formula; space group; functional; remark; piezoelectric stress coefficient (e34) [C/m²]; piezoelectric stress coefficient (e36) [C/m²]
calcium pyroniobate; P2_1, No. 4; r2SCAN meta-GGA; signs depend on the cell's orientation; -0.39; -0.08